Simulation summary

## Pb2Sb2O7 in C2/m, on the lattice of Ca2Sb2O7
HSE06 results
lowest optical phonon at the zone centre (negative if imaginary): -110.5 cm⁻¹

## Hf2Ge2SeS in #99
PBEsol results
formation energy: -1.1 eV per atom

## MgTiCu2Ga2 in #164
PBEsol+DMFT results
largest lasting moment of a d shell in the paramagnet: 0.126 μB
largest instantaneous moment of a d shell: 1.666 μB
mass enhancement of the quasiparticles: 1.120

## IrSiTe in #14
GAM results
volume: 20 Å³ per atom

## CsRbCaCl4 in #107, (001) plane strained biaxially by -1.2%
r²SCANh+SOC results
calculated band gap: 6.4 eV

## YTiRu2 in #123
SCAN+rVV10 results
volume: 17 Å³ per atom

## Y4SbS3 in I4/mmm
PET-MAD-S 1.6 (machine-learned potential) results
bulk modulus: 82 GPa

## TaNb6Au in Pm-3
optB88-vdW results
remark: doubtful: the average over energy may be far from the value at the Fermi level itself, and can even change the other way
density of states within about 0.2 eV of the Fermi level: 1.391 states/eV per atom